DFT results

We ran PET-OMat-S (machine-learned potential) on MgZn$_{2}$S$_{2}$Se (#119) and found that its shear modulus (Hill average) is 26.03 GPa, its Young's modulus (Hill average) is 68.16 GPa, its elastic constant C11 is 103.3 GPa, its elastic constant C12 is 27.24 GPa, its elastic constant C13 is 48.31 GPa and its elastic constant C33 is 80.87 GPa. We ran PBEsol on chalcopyrite AgAlSe$_{2}$ and found that its shear modulus (Hill average) is 18.28 GPa, its Young's modulus (Hill average) is 49.93 GPa, its elastic constant C11 is 80.57 GPa, its elastic constant C12 is 54.77 GPa and its elastic constant C13 is 54.08 GPa. When MgAuSb (#216) is calculated with PBEsol, the shear modulus (Hill average) is 28.17 GPa, the Young's modulus (Hill average) is 75.63 GPa, the elastic constant C11 is 104.7 GPa, the elastic constant C12 is 67.70 GPa, the elastic constant C44 is 37.33 GPa and the highest zone-centre vibration of the computed cell is 219.8 cm⁻¹. We ran SevenNet-l3i5 (machine-learned potential) on CaCP$_{2}$ (#166) (remark: doubtful: it relaxed to a cell whose proportions differ from the given one's by over 8%) and found that its shear modulus (Hill average) is 7.81 GPa, its Young's modulus (Hill average) is 22.02 GPa, its elastic constant C11 is 50.64 GPa, its elastic constant C12 is 36.10 GPa, its elastic constant C13 is 30.79 GPa and its elastic constant C33 is 75.01 GPa. When zinc-blende AlP (F-43m) is calculated with PBEsol, the shear modulus (Hill average) is 45.99 GPa, the Young's modulus (Hill average) is 117.3 GPa, the elastic constant C11 is 128.3 GPa, the elastic constant C12 is 66.17 GPa and the elastic constant C44 is 59.80 GPa. When rock salt CaSe (#225) is calculated with PET-OMAD-S (machine-learned potential), the shear modulus (Hill average) is 32.33 GPa, the Young's modulus (Hill average) is 79.14 GPa, the elastic constant C11 is 111.3 GPa, the elastic constant C12 is 16.00 GPa, the elastic constant C44 is 24.83 GPa and the Poisson's ratio (Hill average) is 0.224. When CdHgSeTe (P3m1) is calculated with PBEsol, the shear modulus (Hill average) is 13.51 GPa, the Young's modulus (Hill average) is 36.86 GPa, the elastic constant C11 is 63.87 GPa, the elastic constant C12 is 38.33 GPa, the elastic constant C13 is 31.80 GPa and the elastic constant C33 is 76.92 GPa. When Ruddlesden-Popper Ba$_{2}$ZrO$_{4}$ (#139) is calculated with PBEsol, the shear modulus (Hill average) is 59.04 GPa, the Young's modulus (Hill average) is 151.9 GPa, the elastic constant C11 is 233.6 GPa, the elastic constant C12 is 56.60 GPa and the elastic constant C13 is 71.30 GPa. When 2H-SiC (-0.8% biaxial strain parallel to (11$\bar{2}$0)) is calculated with PBEsol, the shear modulus (Hill average) is 186.5 GPa, the Young's modulus (Hill average) is 442.2 GPa, the energy relative to the unstrained cell is 2.446 meV/atom, the mean in-plane stress, positive in tension is -4.519 GPa and the Poisson's ratio (Hill average) is 0.186. Measurements on unstrained SiC (phase not stated) find a shear modulus of 186 GPa, a Young's modulus of 400 GPa (fiber) and a Poisson's ratio of 0.19 (bulk value). When rock salt SrS (at 3 gigapascals) is calculated with PBEsol, the shear modulus (Hill average) is 38.07 GPa, the Young's modulus (Hill average) is 95.79 GPa, the elastic constant C11 is 155.1 GPa, the elastic constant C12 is 21.37 GPa and the elastic constant C44 is 25.63 GPa. We ran PBEsol on KAlSi (#216) and found that its shear modulus (Hill average) is 15.24 GPa, its Young's modulus (Hill average) is 40.30 GPa, its elastic constant C11 is 92.77 GPa, its elastic constant C12 is 10.38 GPa and its elastic constant C44 is 6.65 GPa. We ran PBEsol on defect chalcopyrite ZnAl$_{2}$Te$_{4}$ and found that its shear modulus (Hill average) is 20.92 GPa, its Young's modulus (Hill average) is 52.20 GPa, its elastic constant C11 is 51.91 GPa, its elastic constant C12 is 24.20 GPa, its elastic constant C13 is 26.33 GPa and its elastic constant C33 is 52.49 GPa. We ran PBEsol on B1 NaH and found that its shear modulus (Hill average) is 20.44 GPa, its Young's modulus (Hill average) is 47.81 GPa, its elastic constant C11 is 47.80 GPa, its elastic constant C12 is 12.29 GPa and its elastic constant C44 is 22.45 GPa. When hexagonal LiO (#194) is calculated with PBEsol, the shear modulus (Hill average) is 53.77 GPa, the Young's modulus (Hill average) is 131.3 GPa, the elastic constant C11 is 174.0 GPa, the elastic constant C12 is 59.88 GPa and the elastic constant C13 is 15.22 GPa. When Cs$_{2}$SiF$_{6}$ (#225) is calculated with PBEsol, the shear modulus (Hill average) is 7.10 GPa, the Young's modulus (Hill average) is 19.00 GPa, the elastic constant C11 is 28.78 GPa, the elastic constant C12 is 14.95 GPa and the elastic constant C44 is 7.22 GPa. When LiGaAl (#194) is calculated with PET-OMAD-S (machine-learned potential), the shear modulus (Hill average) is 14.86 GPa, the Young's modulus (Hill average) is 40.78 GPa, the Poisson's ratio (Hill average) is 0.372, the longitudinal speed of sound in a polycrystal is 4.554 km/s, the transverse speed of sound in a polycrystal is 2.054 km/s and the elastic Debye temperature is 272.0 K. When Co2RhAl3 (P-3m1) is calculated with PBEsol, the shear modulus (Hill average) is 114.5 GPa, the Young's modulus (Hill average) is 288.2 GPa, the highest zone-centre vibration of the computed cell is 376.1 cm⁻¹, the energy of mixing from CoAl and RhAl in the Pm-3m structure is 22.78 meV/atom, the Poisson's ratio (Hill average) is 0.259 and the longitudinal speed of sound in a polycrystal is 7.092 km/s. When wurtzite ZnSe (#186) is calculated with PBEsol, the shear modulus (Hill average) is 28.10 GPa, the Young's modulus (Hill average) is 73.76 GPa, the elastic constant C11 is 105.7 GPa, the elastic constant C12 is 50.56 GPa and the elastic constant C13 is 38.21 GPa. Measurements on ZnSe (F-43m) find a shear modulus of 29.1 GPa. Measurements on ZnSe (zincblende, F-43m) find a Young's modulus of 67 GPa. We ran PET-OMAD-S (machine-learned potential) on Ba$_{2}$CuO$_{2}$I (#166) and found that its shear modulus (Hill average) is 13.10 GPa, its Young's modulus (Hill average) is 35.48 GPa, its elastic constant C11 is 65.33 GPa, its elastic constant C12 is 35.36 GPa, its elastic constant C13 is 26.45 GPa and its elastic constant C33 is 60.51 GPa. When TaTiAl$_{6}$ (#65) is calculated with PET-OMAD-S (machine-learned potential), the shear modulus (Hill average) is 88.01 GPa, the Young's modulus (Hill average) is 209.6 GPa, the highest zone-centre vibration of the computed cell is 369.7 cm⁻¹, the energy of mixing from TiAl3 and TaAl3 in the I4/mmm structure is -5.199 meV/atom, the Poisson's ratio (Hill average) is 0.191 and the longitudinal speed of sound in a polycrystal is 6.654 km/s. We ran SevenNet-l3i5 (machine-learned potential) on In$_{2}$AlNP$_{2}$ (#44) and found that its shear modulus (Hill average) is 29.79 GPa, its Young's modulus (Hill average) is 79.77 GPa, its Poisson's ratio (Hill average) is 0.339, its Vickers hardness (empirical estimate) is 4.498 GPa, its longitudinal speed of sound in a polycrystal is 5.152 km/s and its transverse speed of sound in a polycrystal is 2.544 km/s. We ran PET-OMAD-S (machine-learned potential) on RhCuAl$_{2}$ (#123) and found that its shear modulus (Hill average) is 64.04 GPa, its Young's modulus (Hill average) is 168.7 GPa, its elastic constant C11 is 211.5 GPa, its elastic constant C12 is 118.1 GPa, its elastic constant C13 is 136.2 GPa and its elastic constant C33 is 178.2 GPa. We ran PBEsol on HgAl2S4 (I-4) and found that its shear modulus (Hill average) is 22.49 GPa, its Young's modulus (Hill average) is 57.01 GPa, its elastic constant C11 is 58.93 GPa, its elastic constant C12 is 27.44 GPa and its elastic constant C13 is 34.04 GPa. We ran PET-OMAD-S (machine-learned potential) on antifluorite Li$_{2}$Se and found that its shear modulus (Hill average) is 23.86 GPa, its Young's modulus (Hill average) is 57.94 GPa, its elastic constant C11 is 63.39 GPa, its elastic constant C12 is 18.98 GPa, its elastic constant C44 is 25.04 GPa and its Poisson's ratio (Hill average) is 0.214.